Simulation summary

When TlSiS3 (space group P-31m) (+1.5% biaxial strain in the (0001) plane, other dimensions held) is calculated with r2SCAN+D3(BJ), the wavenumber of the lowest-lying optical phonon at the Brillouin zone centre (negative if imaginary) is 28.51 cm⁻¹. We ran DFT-HSE06 on V$_{5}$Ga (space group Cmmm) and found that its wavenumber of the lowest-lying optical phonon at the Brillouin zone centre (negative if imaginary) is 142.5 cm⁻¹. When YNiGa (space group P63/mmc) is calculated with DFT-HSE06, the wavenumber of the lowest-lying optical phonon at the Brillouin zone centre (negative if imaginary) is 79.52 cm⁻¹. When V$_{3}$Fe (space group Pm-3n) ((001) in-plane biaxial strain of -2.25%, no out-of-plane cell relaxation) is calculated with PET-OMat-S (machine-learned potential), the wavenumber of the lowest-lying optical phonon at the Brillouin zone centre (negative if imaginary) is 190.7 cm⁻¹. When MgAu5As (space group P4/mmm) is calculated with DFT-r2SCAN, the wavenumber of the lowest-lying optical phonon at the Brillouin zone centre (negative if imaginary) is 47.33 cm⁻¹. We ran DFT-HSE06 on GaAlNSb (space group P3m1) and found that its wavenumber of the lowest-lying optical phonon at the Brillouin zone centre (negative if imaginary) is -34.78 cm⁻¹. When Ta$_{2}$CrIr (space group P4/mmm) is calculated with DFT-r2SCAN, the wavenumber of the lowest-lying optical phonon at the Brillouin zone centre (negative if imaginary) is 109.9 cm⁻¹. We ran DFT-PBEsol on Li2In2S3Se (space group C2) and found that its wavenumber of the lowest-lying optical phonon at the Brillouin zone centre (negative if imaginary) is 74.24 cm⁻¹, its direction-averaged optical dielectric constant is 5.383 and its directionally averaged long-wavelength refractive index is 2.320. We ran DFT-PBEsol on LaTaNbPt2 (space group I-4m2) and found that its wavenumber of the lowest-lying optical phonon at the Brillouin zone centre (negative if imaginary) is 62.89 cm⁻¹. When TiV$_{5}$C$_{3}$ (space group R3) is calculated with SevenNet-0 (machine-learned potential), the wavenumber of the lowest-lying optical phonon at the Brillouin zone centre (negative if imaginary) is 171.1 cm⁻¹. We ran DFT-PBEsol on Cd5Cu (space group Pmmm) and found that its wavenumber of the lowest-lying optical phonon at the Brillouin zone centre (negative if imaginary) is 29.95 cm⁻¹. We ran DFT-PBEsol on Sr2LaFeO6 (space group Fm-3m) (on the lattice of Ba2LaFeO6) (remark: doubtful: two programs disagree under PBEsol) and found that its wavenumber of the lowest-lying optical phonon at the Brillouin zone centre (negative if imaginary) is -149.4 cm⁻¹. We ran DFT-HSE06 on Hf$_{3}$SnO$_{8}$ (space group I-42m) and found that its wavenumber of the lowest-lying optical phonon at the Brillouin zone centre (negative if imaginary) is 57.26 cm⁻¹. When V$_{4}$Mo$_{3}$W (space group Fmmm) is calculated with DFT-HSE06, the wavenumber of the lowest-lying optical phonon at the Brillouin zone centre (negative if imaginary) is 156.5 cm⁻¹. We ran DFT-r2SCAN on Al$_{2}$AsSb (space group P-4m2) (-2.4% biaxial strain parallel to (001)) and found that its wavenumber of the lowest-lying optical phonon at the Brillouin zone centre (negative if imaginary) is 82.71 cm⁻¹, its orientation-averaged phonon thermal conductivity at 300 K is 53.98 W/m·K, its κ$_{L}$ perpendicular to c at 300 K is 55.24 W/m·K, its lattice thermal conductivity in the c direction at 300 K is 51.47 W/m·K and its lattice thermal conductivity (κ$_{xx}$ + κ$_{yy}$ + κ$_{zz}$)/3 at 300 K with one isotope per element is 55.25 W/m·K. When Na$_{3}$H$_{2}$F (space group P-3m1) is calculated with vdW-DF-cx, the wavenumber of the lowest-lying optical phonon at the Brillouin zone centre (negative if imaginary) is 130.8 cm⁻¹. When MgYPt$_{4}$ (space group F-43m) (constrained to the MgYNi$_{4}$ lattice) is calculated with DFT-PBEsol, the wavenumber of the lowest-lying optical phonon at the Brillouin zone centre (negative if imaginary) is -77.63 cm⁻¹. When Sr$_{2}$Mn$_{2}$OTe$_{2}$F$_{2}$ (space group I4/mmm) (uniaxially strained by -0.5% along [110]) is calculated with CHGNet 0.3.0 (machine-learned potential), the wavenumber of the lowest-lying optical phonon at the Brillouin zone centre (negative if imaginary) is 16.68 cm⁻¹. When InGa$_{3}$AlN$_{5}$ (space group R3m) (-0.8% biaxial strain parallel to (0001)) is calculated with PET-OMat-S (machine-learned potential), the wavenumber of the lowest-lying optical phonon at the Brillouin zone centre (negative if imaginary) is 69.75 cm⁻¹. We ran DFT-r2SCAN on B2 CoAl (space group Pm-3m) (+1.2% shear strain between [110] and [001]) and found that its wavenumber of the lowest-lying optical phonon at the Brillouin zone centre (negative if imaginary) is 339.5 cm⁻¹. When α-GeS (applied [010]–[100] shear of +4.5%) is calculated with DFT (LDA) (remark: doubtful: it relaxed to a cell whose proportions differ from the given one's by over 8%), the wavenumber of the lowest-lying optical phonon at the Brillouin zone centre (negative if imaginary) is 51.05 cm⁻¹. When Ga$_{4}$PAs$_{2}$Sb (space group I-4) is calculated with DFT-r2SCAN, the wavenumber of the lowest-lying optical phonon at the Brillouin zone centre (negative if imaginary) is 78.93 cm⁻¹, the orientation-averaged phonon thermal conductivity at 300 K is 25.23 W/m·K, the κ$_{L}$ perpendicular to c at 300 K is 26.03 W/m·K, the lattice thermal conductivity in the c direction at 300 K is 23.62 W/m·K and the lattice thermal conductivity (κ$_{xx}$ + κ$_{yy}$ + κ$_{zz}$)/3 at 300 K with one isotope per element is 25.76 W/m·K. When In$_{2}$Al$_{2}$PSb$_{3}$ (space group P3m1) is calculated with DFT-r2SCAN, the wavenumber of the lowest-lying optical phonon at the Brillouin zone centre (negative if imaginary) is 29.39 cm⁻¹, the orientation-averaged phonon thermal conductivity at 300 K is 7.735 W/m·K and the lattice thermal conductivity (κ$_{xx}$ + κ$_{yy}$ + κ$_{zz}$)/3 at 300 K with one isotope per element is 7.776 W/m·K. We ran DFT-r2SCAN on SrZrO3 (space group Pnma) and found that its wavenumber of the lowest-lying optical phonon at the Brillouin zone centre (negative if imaginary) is 95.34 cm⁻¹, its direction-averaged optical dielectric constant is 4.246 and its directionally averaged long-wavelength refractive index is 2.061.